Simulation summary

formula  symmetry  system  theory  remark  substitution energy E_sub [eV]
tetragonal AlMo4S8  No. 119  Sb_{S} center (3-fold site), 1 in 16  GGA-PBEsol  -  2.38
rhombohedral GeSi7  No. 160  As_{Ge} center, under +1% of biaxial strain in the (0001) plane ({111} on the underlying cubic axes), 1 in 4  GGA-PBEsol  doubtful: it includes the strain energy of another functional's geometry  0.35
trigonal Ti3CN2  No. 164  O_{N} center, 1 in 8  GGA-PBE  -  -1.72
rhombohedral AlSc2Y2N5  No. 160  Ba_{Y} center (site 1 of 2), 1 in 6  PET-MAD-S 1.6 (machine-learned potential)  -  3.21
monoclinic NbYSi4  No. 5  Ta_{Nb} center, 1 in 5  GGA-PBE  doubtful: it includes the strain energy of another functional's geometry  0.29
monoclinic Ga2In3P4As  No. 8  Si_{P} center (site 2 of 4), 1 in 12  PW91  doubtful: it includes the strain energy of another functional's geometry  1.37
tetragonal potassium tetrafluoroaluminate  No. 119  Pb_{K} center, 1 in 8  PBEsol+D3(BJ)  doubtful: it includes the strain energy of another functional's geometry  4.99
γ-HMnO2  P21/c  Cl substituting for O (3-fold site), 1 in 16  r²SCAN  -  2.79